We ran hybrid DFT (HSE06) on Sr2IrAuC (P4/mmm) (remark: doubtful: it includes the strain energy of another functional's geometry) and found that its energy of formation is -0.39 eV per atom.
We ran SevenNet-l3i5 (machine-learned potential) on Be5 Zr1 (P6/mmm) and found that its energy of formation is -0.28 eV per atom.
We ran MACE-MPA-0 (machine-learned potential) on Ga1 Hf3 In2 Ru6 (Immm) and found that its energy of formation is -0.50 eV per atom.
We ran DFT-PBEsol on Au1 Ru1 Sc1 Zr1 (P4mm) and found that its energy of formation is -0.65 eV per atom.
We ran rSCAN on B1 Ga3 P4 (P4̄m2) and found that its energy of formation is -0.35 eV per atom.
When RuIrNi2Al4 (Pmm2) is calculated with MS-B86bl, the energy of formation is -0.79 eV per atom.
We ran hybrid DFT (HSE06) on Al3 Nb1 Ta2 Ti3 W3 (Imm2) and found that its energy of formation is -0.24 eV per atom.
We ran DFT-PBEsol on F4 La1 Te4 Y3 (P2/m) and found that its energy of formation is -2.52 eV per atom.
We ran DFT-PBEsol on BeZnGe2N4 (I-4) and found that its energy of formation is -0.49 eV per atom.
When Nb3TiC2Sn2 (P3m1) is calculated with TM, the energy of formation is -0.67 eV per atom.
We ran hybrid DFT (HSE06) on Mo3 Sb2 Ti3 (R32) and found that its energy of formation is -0.40 eV per atom.
We ran TPSS on Bi1 Cs1 Na2 (Pmmn) (remark: doubtful: it includes the strain energy of another functional's geometry) and found that its energy of formation is -0.40 eV per atom.